Computed values

At the PET-OMat-S (machine-learned potential) level, PtCo2NiB4 (platinum cobalt nickel boride) (No. 6) (ε_biax = -0.5% in the (100) plane) shows an E(ε) − E(0) of 0.468 meV per atom and an average in-plane stress (tensile positive) of -1.771 GPa.
According to DFT-PBEsol, Ga4AlAs4Sb (No. 44) (-3.6% [001] uniaxial strain, lateral dimensions fixed) has an E(ε) − E(0) of 10.04 meV per atom and a tension-positive uniaxial stress of -3.702 GPa.
At the PW91 level, In3GaPAs3 (No. 160) (+3% [11-20] uniaxial strain, lateral dimensions fixed) shows an E(ε) − E(0) of 6.722 meV per atom and a tension-positive uniaxial stress of 2.500 GPa.
According to PET-OMAD-S (machine-learned potential), W2Ag intermetallic (No. 69) (under uniaxial strain of -1.5% in the [100] direction) has an E(ε) − E(0) of 2.104 meV per atom and a tension-positive uniaxial stress of -2.825 GPa.